First-principles data

indium gallium selenide In<sub>3</sub>Ga<sub>3</sub>Se<sub>8</sub> [No. 166], Cl<sub>Se</sub> defect (next to 2 Ga and 2 In), sublattice concentration 1/16 | DFT (PBEsol) | density of states within about 0.4 eV of the Fermi level: 0.308 states/eV per atom
LiAlO2 [I41/amd], (110) surface, 5.5 Å film | rigid-ion Morse (force field) | surface energy: 2.39 J/m2